MgNb8O14 (Pbam)
functional: r2SCAN
bulk modulus K: 176 GPa

Sc₆SbSe₅ (C2/m)
functional: r²SCAN+rVV10
bulk modulus K: 86 GPa

UMoC₂ (Pnma)
functional: PBEsol
bulk modulus K: 278 GPa

NiGa2O4 (Imma)
functional: r²SCAN+U
bulk modulus K: 212 GPa

PtIn₃₁Te₁₆Se₃₂ (Cm)
functional: r²SCAN+rVV10
bulk modulus K: 18 GPa

Pr₃GeCl₃ (I4₁32)
functional: r²SCAN+rVV10
bulk modulus K: 39 GPa

Ca₃PdCu (P2₁/m)
functional: r2SCAN
bulk modulus K: 37 GPa

Cs₂LiTbCl₆ (Fm3̄m)
functional: r²SCAN+rVV10
bulk modulus K: 26 GPa

Cd4Te3Se (Pmm2)
functional: r²SCAN+rVV10
bulk modulus K: 45 GPa

Sm16Zn7GaSb32 (I-42m)
functional: r²SCAN+rVV10
bulk modulus K: 66 GPa

Ca₃Pd₂Zn₂P₄ (P3̄m1)
functional: r2SCAN
bulk modulus K: 83 GPa

Ti₆N₅ (C2/m)
functional: PBEsol
bulk modulus K: 250 GPa

La₂Te₅ (Cmcm)
functional: r²SCAN+D4
bulk modulus K: 44 GPa

ZrSiO3 (R-3)
functional: r²SCAN+U+rVV10
bulk modulus K: 118 GPa

Co₅Ir₃ (C2/c)
functional: r2SCAN
bulk modulus K: 257 GPa

Sr₂TaN₃ (C2/c)
functional: r²SCAN+rVV10
bulk modulus K: 81 GPa

BaGa₂O₄ (P6₃)
functional: r2SCAN
bulk modulus K: 80 GPa

LuTiTaO₆ (Pna2₁)
functional: r2SCAN
bulk modulus K: 200 GPa

Sc₄Pd₃Cu (P4/mmm)
functional: r2SCAN
bulk modulus K: 115 GPa

BaLaAgSe₃ (Cmcm)
functional: r²SCAN+rVV10
bulk modulus K: 45 GPa

ThAsTe (P4/nmm)
functional: r2SCAN
bulk modulus K: 78 GPa

Li₂BaMg₂Si₂ (R3̄m)
functional: r²SCAN+rVV10
bulk modulus K: 43 GPa

Sc6NpO12 (R-3)
functional: r2SCAN
bulk modulus K: 170 GPa

PrNi2GeP (P4/nmm)
functional: r2SCAN
bulk modulus K: 128 GPa

BiSbTe₃ (R3m)
functional: r²SCAN+D4
bulk modulus K: 27 GPa

BaNd₂CoO₅ (Immm)
functional: r²SCAN+U
bulk modulus K: 130 GPa

CaAcAl (P6₃/mmc)
functional: r2SCAN
bulk modulus K: 36 GPa

HfPtGe (Pnma)
functional: PBEsol
bulk modulus K: 194 GPa

YSc2Sb (Cmcm)
functional: PBEsol
bulk modulus K: 70 GPa

Li2SnI6 (P-31m)
functional: r²SCAN+rVV10
bulk modulus K: 13 GPa

Cd2Ru2O7 (Fd-3m)
functional: r2SCAN
bulk modulus K: 181 GPa

Sc2NbNi9 (P63/mmc)
functional: r2SCAN
bulk modulus K: 182 GPa